DFT results

Task: estimate the WC result for ordered Ge0.5Si0.5S2 [I-4].
Answer: electron effective mass 0.62 m₀